r2SCAN run on nickel monoaluminide in Pm-3m, cubic, V_Al–I complex, I coordination: 8 Ni + 6 Al, incl. E_f of the Al vacancy, μ_I from I2(g), μ_Al from elemental Al (remark: not checked against measurements) finished: dissolution energy neglecting zero-point vibrations = 5.30 eV, dissolution energy including zero-point vibrational energy = 5.31 eV